{"formula": "orthorhombic Fr3CsBrCl3", "sg": "#38", "xc": "r2SCAN", "remark": "doubtful", "mh* (harmonic average over directions) [m₀]": 1.894}
{"formula": "Pb2ZrSnO6", "sg": "Pmm2", "case": "+2% biaxial strain in the (001) plane", "xc": "PBEsol", "remark": "doubtful", "mh* (harmonic average over directions) [m₀]": 1.709}
{"formula": "orthorhombic InB4N5", "sg": "#44", "xc": "PBEsol", "mh* (harmonic average over directions) [m₀]": 1.009, "median optical transition energy E_med [eV]": 9.681}
{"formula": "corundum-type indium oxide", "case": "+6.75% shear deformation between [1-100] and [11-20]", "xc": "HLE16", "remark": "doubtful", "mh* (harmonic average over directions) [m₀]": 1.892}